AuIn2 (space group Fm-3m), (110) surface, 9.2 Å film; DFT-LDA (remark: doubtful: it includes the strain energy of another functional's geometry); surface energy γ: 0.93 J m-2
BiSnSbTe4 (space group R3m), sheet, 2 ML; DFT-LDA; electron affinity: 4.53 eV